- an extra Br atom in amorphous TaN, mean over cells, at the highest saddle of the easiest endless path: r²SCAN (remark: a learned potential made the glass) distance from Br to the nearest host atom 2.43 Å, coordination number of Br 7.7
- a parallel bilayer of CdCl2 on SnSe2 midway between AbC AbC and AbC BcA stacking, sites lettered from the bottom, anions in capitals, strained to a common lattice: HSE06-D3(BJ) on r2SCAN+rVV10 geometries (remark: not checked against measurements; sensitive to the layer spacing, which this method didn't relax) energy relative to AbC AbC stacking 19.44 meV per unit cell
- gallium phosphide (GaP), Mo_Ga center, M_tot = 1 μ_B at q = 0, M_tot = 0 μ_B at q = -1: DD-r2SCAN (remark: such barriers missed their lab check, and real ones can be far lower) classical capture barrier from the configuration-coordinate curves (electron capture at charge 0) 1.81 eV, Marcus capture barrier (electron capture at charge 0) 1.79 eV
- hydroxylated m-HfO2(-111) surface (OH coverage: 2.3 nm⁻² terminal, 2.3 nm⁻² bridging), band of the antisymmetric Si-Cl stretch of Cl bonded to Hf and Si (mixed with the antisymmetric Hf-O stretch of O bonded to three Hf and Si; antisymmetric Hf-O stretch of OH bonded to two Hf; one mode per cell) at the reacting site after the step O-H* + SiCl4 → O-SiCl3* + HCl, 1.3 nm² supercell: r2SCAN+rVV10 (remark: not checked against measurements; the product may have lower forms; less sure, as it couples to atoms that were held) infrared intensity (per cell, field normal to the surface) 0.1 km/mol
- amorphous indium gallium zinc oxide with an atomic ratio of In:Ga:Zn = 2:1:1, In atom (bonded to 5 O; 2.74 Å from the defect) at an O vacancy holding two H (charge 0; as two H on metals; the missing O was bonded to 3 In; nearest metals In at 1.9 Å, In at 2.1 Å, In at 2.3 Å, In at 3.1 Å and Ga at 3.4 Å): LAK on r2SCAN geometries (remark: such values missed their lab check, which had only other elements; a learned potential made the glass) quadrupole coupling C_Q of ¹¹⁵In -224 MHz
- In2O3 in the amorphous phase, In atom (neighbours O at 2.10, 2.19, 2.20 and 2.39 Å; H at 1.75 Å; nearest metal In at 3.41 Å; 1.75 Å from the defect) at an O vacancy with one H 2.8 Å away (charge -1; as H on metal; the missing O was bonded to 4 In; the metals nearest to the vacant site are In at 1.8 Å, In at 2.1 Å, In at 2.1 Å, In at 2.6 Å and In at 3.7 Å): r²SCAN (remark: such values missed their lab check, which had only other elements; a learned potential made the glass; it may ionize in a larger cell; metals trap two of the electrons, and in HSE06 such forms are almost never as stable as charge +1; the sign means little, as η is near 1) quadrupole coupling C_Q of ¹¹⁵In -442 MHz, field-gradient asymmetry η 0.92
- thermal ALD of Ni2Al3 on Al-terminated Ni2Al3(10-11) from Ni(Me-amd)2, then AlCl3, then H2, doses: 10 Pa for 2 s then 100 Pa for 10 s then 100 Pa for 10 s, with 5 s purges, Me-amd: N,N'-dimethylacetamidinate: a mean-field microkinetic model on RPBE//rev-vdW-DF2 (worse than guessing on published processes) (remark: this model missed its lab check; growth from the precursor alone may be false; the precursor already loosens a ligand as it lands; the model has no sink for the precursor's carbon, so any that stays limits growth; saturation is unsure, as dense layers rebuild the surface; no growth of Ni2Al3, with solid C favoured; that may be false, as this functional puts deposition too far uphill; a gap in growth may be false, as a full layer can jam in the model) net Al growth per cycle (200 °C) 0.00 atoms/nm², net Ni growth per cycle (200 °C) 0.00 atoms/nm², net Al growth per cycle (300 °C) -0.021 atoms/nm², net Ni growth per cycle (300 °C) -0.014 atoms/nm²
- isolated scandium adatom on an unsupported 2H-MoTe2 monolayer: dielectric-dependent range-separated hybrid r2SCAN (remark: such values missed their lab check) transition level above valence band (+2/+1) 0.29 eV, transition level below conduction band (+2/+1) 1.61 eV, transition level relative to the vacuum level (+2/+1) -5.11 eV